Computed values

In3Al3P5As (No. 1), Cd(In) center (site 2 of 3), 1/6 substitution by TM (remark: doubtful: it includes the strain energy of another functional's geometry) => energy of substitution 1.20 eV
V3Mn4Si (R-3m), Sn substituting for Si, 1 in 4 by r2SCAN (remark: doubtful) => energy of substitution 2.30 eV
ruthenium iridium oxide (RuIrO4) (No. 65), F(O) center (next to 2 Ir and 1 Ru), 1/16 substitution by SevenNet-l3i5 (machine-learned potential) => energy of substitution -0.57 eV
strontium calcium oxide (SrCa4O5) (No. 12), S(O) center (next to 4 Ca and 2 Sr), 1/15 substitution by PBEsol => energy of substitution 3.05 eV
niobium nickel phosphide (Nb5Ni4P4) (No. 2), Co(Ni) center, 1/8 substitution by PET-OMat-S (machine-learned potential) => energy of substitution 0.21 eV
intermetallic CaY3 (No. 187), Hf(Y) center (next to 12 Y), 1/27 substitution by r2SCAN+D3(BJ)-ATM (remark: doubtful: it includes the strain energy of another functional's geometry) => energy of substitution 0.45 eV
cesium rubidium yttrium iodide (CsRb2YI6) (No. 146), Se(I) center (site 1 of 2), 1/18 substitution by PBEsol => energy of substitution 2.00 eV
hafnium titanium niobium nitride (HfTi2NbN4) (No. 65), B(N) center (next to 2 Hf, 2 Nb and 2 Ti), 1/16 substitution by r2SCAN (remark: doubtful: two programs disagree under PBEsol) => energy of substitution 1.98 eV
Ba4NiSbO8 (No. 10), Sr(Ba) center (site 2 of 2), 1/8 substitution by PBEsol (remark: doubtful: it relaxed to a cell whose proportions differ from the given one's by over 8%) => energy of substitution -0.08 eV
intermetallic Mo3Ni (No. 223), Pd(Ni) center, 1/8 substitution by optPBE-vdW (remark: doubtful: it includes the strain energy of another functional's geometry) => energy of substitution 0.21 eV
intermetallic Mg4AuSn (No. 166), Zn(Mg) center (10-fold site), 1/16 substitution by r2SCAN => energy of substitution 0.48 eV
barium silver gold antimonide (Ba2AgAuSb2) (No. 187), Ge(Sb) center (next to 3 Ag), 1/8 substitution by PBEsol => energy of substitution 1.16 eV
L12 TaRh3 (Pm-3m), Ti substituting for Rh, 1 in 24 by PET-OMAD-S (machine-learned potential) => energy of substitution 0.29 eV
tin aluminum oxide (SnAl4O7) (No. 31), Bi(Sn) center, 1/4 substitution by vdW-DF-cx (remark: doubtful: it includes the strain energy of another functional's geometry) => energy of substitution 1.88 eV
lime (CaO), Sr(Ca) center, 1/27 substitution by HSE06 => energy of substitution 0.74 eV
cesium titanium fluoride (Cs2TiF6) (No. 225), Sb(Ti) center, 1/4 substitution by r2SCAN (remark: doubtful) => energy of substitution 7.43 eV
lanthanum copper tin sulfide (La3CuSnS7) (No. 173), Ag(Cu) center, 1/4 substitution by vdW-DF2 (remark: doubtful: it includes the strain energy of another functional's geometry) => energy of substitution 0.46 eV
intermetallic Ni3CuAl6 (No. 156), Au(Cu) center, 1/4 substitution by r2SCAN+SOC => energy of substitution -0.23 eV
intermetallic La4Au3Ag (No. 6), Hf(La) center (site 4 of 4), 1/16 substitution by MACE-MPA-0 (machine-learned potential) => energy of substitution 1.32 eV
intermetallic Pd3In (No. 221), Re(Pd) center, 1/24 substitution by HSE06 (remark: doubtful) => energy of substitution 2.55 eV
CdI2-type SiS2 (No. 164), Nb(Si) center, 1/9 substitution by vdW-DF-cx (remark: doubtful: it includes the strain energy of another functional's geometry) => energy of substitution -0.20 eV
strontium tungsten gallium oxide (SrWGaO5) (No. 15), vanadium-for-tungsten substitution, 1/4 substitution by PBEsol => energy of substitution -1.84 eV
strontium titanium oxide (Sr6TiO8) (No. 225), Ba(Sr) center, 1/12 substitution by SG4 => energy of substitution 0.56 eV
SrAu6Ga4 (P-6m2), Sn substituting for Ga (9-fold site), 1 in 12 by PBEsol => energy of substitution 0.27 eV
yttrium ruthenium arsenide (YRu6As4) (No. 187), Pb(As) center (9-fold site), 1/12 substitution by r2SCAN => energy of substitution 3.31 eV
A15 Mo3Ge (No. 223), Fe(Ge) center, 1/8 substitution by LDA (remark: doubtful: it includes the strain energy of another functional's geometry) => energy of substitution 1.27 eV
Ga5PAs3Sb (No. 160), Bi(As) center (site 1 of 3), 1/12 substitution by PBEsol => energy of substitution 1.09 eV
La3GaO6 (Cmc21), S substituting for O (site 1 of 4), 1 in 24 by r2SCAN-L (remark: doubtful: it includes the strain energy of another functional's geometry) => energy of substitution 2.70 eV
NiAs-type TiS, vanadium-for-titanium substitution, 1/18 substitution by r2SCAN => energy of substitution 1.19 eV
In2NP (No. 156), Te(P) center (site 1 of 2), 1/8 substitution by MACE-MPA-0 (machine-learned potential) => energy of substitution 0.33 eV
SnSiGe2 (P-4m2), Ga substituting for Si (site 1 of 2), 1 in 8 by r2SCAN => energy of substitution -0.02 eV
Ba2IrO4 (I4/mmm), Br substituting for O (next to 1 Ir), 1 in 20 by r2SCAN => energy of substitution 2.12 eV